Computed values

Crystal	Case	Theory	Remark	Result
a-Al2O3 (7.2 OH/nm²)	reaction [C5H7O2]* + AlMe2(OiPr) → Me* + [C5H7O2]AlMe(OiPr)* (AlMe2(OiPr) = isopropoxodimethylaluminium) at a full inhibitor layer of acetylacetone (enol) (bound by Hacac + OH* → C5H7O2* + H2O; 3.6 per nm²), less one molecule per cell,, 1.11 nm² cell, gas at 10 Pa	transition-state theory on HSE06-D3(BJ)//r2SCAN+rVV10	not checked against measurements; a higher saddle may lie on the way; one patch of a glass that a learned potential made; the product can fall back, so it assumes a further step that takes 1 s; the slab has a lower form; with estimated vibrations	base-10 logarithm of the per-site net rate in s⁻¹ at 150 °C, assuming no competing reactions -7.7; base-10 logarithm of the per-site net rate in s⁻¹ at 250 °C, assuming no competing reactions -9.4; base-10 logarithm of the per-site net rate in s⁻¹ at 350 °C, assuming no competing reactions -10.5
Cu2O(100) with 5.6 bridging OH per nm² (a model of copper's native oxide)	reaction SiMe2(NMe2)2 → SiMe2(NMe2)* + NMe2* (with further changes of bonds; SiMe2(NMe2)2 = bis(dimethylamino)dimethylsilane), 1.43 nm² cell, gas at 10 Pa	transition-state theory on rev-vdW-DF2//r2SCAN+rVV10	this method missed its lab check on sticking probabilities; other bonds change too; the saddle covers only part of the step; with estimated vibrations	base-10 logarithm of the per-site net rate in s⁻¹ at 150 °C, assuming no competing reactions -12.8; base-10 logarithm of the per-site net rate in s⁻¹ at 250 °C, assuming no competing reactions -11.0; base-10 logarithm of the per-site net rate in s⁻¹ at 350 °C, assuming no competing reactions -9.7; base-10 logarithm of the per-site net rate in s⁻¹ at 450 °C, assuming no competing reactions -8.8
amorphous SiO2 with 4.1 OH per nm²	reaction [C6H4N3]* + Ru(tmm)(CO)3 → [C6H4N3]Ru(tmm)(CO)2* + CO (Ru(tmm)(CO)3 = tricarbonyl(trimethylenemethane)ruthenium) at a full inhibitor layer of benzotriazole (bound by benzotriazole + OH* → C6H4N3* + H2O; 2.1 per nm²), less one molecule per cell,, 1.45 nm² cell, gas at 10 Pa	transition-state theory on r2SCAN+rVV10	not checked against measurements; a lower path may exist; an unconfirmed saddle; one patch of a glass that a learned potential made; the reference layer relaxed to a lower form; the slab has a lower form; with estimated vibrations	base-10 logarithm of the per-site net rate in s⁻¹ at 150 °C, assuming no competing reactions -18.6; base-10 logarithm of the per-site net rate in s⁻¹ at 250 °C, assuming no competing reactions -15.2; base-10 logarithm of the per-site net rate in s⁻¹ at 350 °C, assuming no competing reactions -12.9
clean (100)-oriented TiN surface	reaction Ru(tmm)(CO)3 → Ru(tmm)(CO)2* + CO* (Ru(tmm)(CO)3 = tricarbonyl(trimethylenemethane)ruthenium) at a full inhibitor layer of benzotriazole (bound by benzotriazole → C6H4N3* + ½ H2; 5.0 per nm²), less one molecule per cell,, 1.78 nm² cell, gas at 10 Pa	transition-state theory on rev-vdW-DF2//r2SCAN+rVV10	not checked against measurements; a higher saddle may lie on the way; from a constrained structure, not a true saddle; the product can fall back, so it assumes a further step that takes 1 s; with estimated vibrations	base-10 logarithm of the per-site net rate in s⁻¹ at 150 °C, assuming no competing reactions -38.4; base-10 logarithm of the per-site net rate in s⁻¹ at 250 °C, assuming no competing reactions -31.8; base-10 logarithm of the per-site net rate in s⁻¹ at 350 °C, assuming no competing reactions -28.6
β-Si3N4(0001) slab with coverages of 6.0 nm⁻² for Si-H and 6.0 nm⁻² for NH	reaction Si-H* + aniline → Si-NHPh* + H2, 1.50 nm² cell, gas at 10 Pa	transition-state theory on optB88-vdW//r2SCAN+rVV10	r2SCAN+rVV10 missed its lab check on sticking probabilities	base-10 logarithm of the per-site net rate in s⁻¹ at 150 °C, assuming no competing reactions -19.5; base-10 logarithm of the per-site net rate in s⁻¹ at 250 °C, assuming no competing reactions -15.9; base-10 logarithm of the per-site net rate in s⁻¹ at 350 °C, assuming no competing reactions -13.5; base-10 logarithm of the per-site net rate in s⁻¹ at 450 °C, assuming no competing reactions -11.7
a-Ta2O5 (4.7 OH/nm²)	reaction Ru(tmm)(CO)3 → Ru(tmm)(CO)2* + CO (Ru(tmm)(CO)3 = tricarbonyl(trimethylenemethane)ruthenium) at a full inhibitor layer of acetylacetone (enol) (bound by Hacac + OH* → C5H7O2* + H2O; 3.1 per nm²), 1.27 nm² cell, gas at 10 Pa	transition-state theory on rev-vdW-DF2//r2SCAN+rVV10	not checked against measurements; an unconfirmed saddle; one patch of a glass that a learned potential made; the slab has a lower form; with estimated vibrations	base-10 logarithm of the per-site net rate in s⁻¹ at 150 °C, assuming no competing reactions -18.0; base-10 logarithm of the per-site net rate in s⁻¹ at 250 °C, assuming no competing reactions -14.7; base-10 logarithm of the per-site net rate in s⁻¹ at 350 °C, assuming no competing reactions -12.5
clean W(110)	reaction [S]* + Si2Cl6 → Cl* + [S]Si(SiCl3)Cl2* at a full inhibitor layer of butanethiol (bound by BuSH → C4H9* + S* + ½ H2; 2.7 per nm²), 1.48 nm² cell, gas at 10 Pa	transition-state theory on rev-vdW-DF2//r2SCAN+rVV10	not checked against measurements; an unconfirmed saddle; the product can fall back, so it assumes a further step that takes 1 s; the separated products may be too high; with estimated vibrations	base-10 logarithm of the per-site net rate in s⁻¹ at 250 °C, assuming no competing reactions -14.5; base-10 logarithm of the per-site net rate in s⁻¹ at 400 °C, assuming no competing reactions -14.5; base-10 logarithm of the per-site net rate in s⁻¹ at 550 °C, assuming no competing reactions -14.4
a-HfO2 (6.7 OH/nm²)	reaction [C2H5O]* + HfCl4 → Cl* + [C2H5O]HfCl3 at a full inhibitor layer of ethanol (bound by EtOH + OH* → C2H5O* + H2O; 5.9 per nm²), less one molecule per cell,, 1.19 nm² cell, gas at 10 Pa	transition-state theory on HSE06-D3(BJ)//r2SCAN+rVV10	not checked against measurements; from a constrained structure, not a true saddle; in the adsorbed product the ligand only bridges to the surface; one patch of a glass that a learned potential made; the separated products may be too high; the top may be a constrained point on the way into the layer; with estimated vibrations	base-10 logarithm of the per-site net rate in s⁻¹ at 150 °C, assuming no competing reactions 4.2; base-10 logarithm of the per-site net rate in s⁻¹ at 250 °C, assuming no competing reactions 4.1; base-10 logarithm of the per-site net rate in s⁻¹ at 350 °C, assuming no competing reactions 3.9
clean Ru(0001)	reaction Hf(NMe2)4 → Hf(NMe2)3* + NMe2* (Hf(NMe2)4 = tetrakis(dimethylamido)hafnium) at a full inhibitor layer of pyridine (bound by pyridine → pyridine*; 2.5 per nm²), 1.57 nm² cell, gas at 10 Pa	transition-state theory on r2SCAN+rVV10	not checked against measurements; from a constrained structure, not a true saddle; the final products' energy is unknown; with estimated vibrations	base-10 logarithm of the per-site net rate in s⁻¹ at 150 °C, assuming no competing reactions -19.9; base-10 logarithm of the per-site net rate in s⁻¹ at 250 °C, assuming no competing reactions -17.4; base-10 logarithm of the per-site net rate in s⁻¹ at 350 °C, assuming no competing reactions -15.6
clean Cu(111)	reaction [C2H5O]* + HfCl4 → Cl* + [C2H5O]HfCl3 at a full inhibitor layer of ethanol (bound by EtOH → C2H5O* + ½ H2; 4.7 per nm²), 1.48 nm² cell, gas at 10 Pa	transition-state theory on optB88-vdW//r2SCAN+rVV10	not checked against measurements; a lower path may exist; from a constrained structure, not a true saddle; the top may be a constrained point on the way into the layer; with estimated vibrations	base-10 logarithm of the per-site net rate in s⁻¹ at 150 °C, assuming no competing reactions 1.3; base-10 logarithm of the per-site net rate in s⁻¹ at 250 °C, assuming no competing reactions 1.2; base-10 logarithm of the per-site net rate in s⁻¹ at 350 °C, assuming no competing reactions 1.2
clean Mo(110)	reaction Hf(NMe2)4 → C8H23HfN4* + H* (by C-H scission; Hf(NMe2)4 = tetrakis(dimethylamido)hafnium) at a full inhibitor layer of butanethiol (bound by BuSH → C4H9S* + ½ H2; 5.9 per nm²), less one molecule per cell,, 1.54 nm² cell, gas at 10 Pa	transition-state theory on optB88-vdW//r2SCAN+rVV10	not checked against measurements; a higher saddle may lie on the way; a product has no bond to the surface, and might desorb; an unconfirmed saddle; with estimated vibrations	base-10 logarithm of the per-site net rate in s⁻¹ at 150 °C, assuming no competing reactions -25.5; base-10 logarithm of the per-site net rate in s⁻¹ at 250 °C, assuming no competing reactions -21.8; base-10 logarithm of the per-site net rate in s⁻¹ at 350 °C, assuming no competing reactions -19.3